Computed values

| formula | system | method | remark | reactive adsorption energy relative to the gas-phase molecule (negative = exothermic) [eV] |
|---|---|---|---|---|
| AsH3 adsorbed on bare Rh(111) | coverage 1.01 per nm², reacted: split into As (on Rh) and 3 × H (on Rh), 3 As-H bonds opened | vdW-DF2 | the same calculation in r2SCAN+rVV10 missed its lab check; other products may be lower | -2.80 |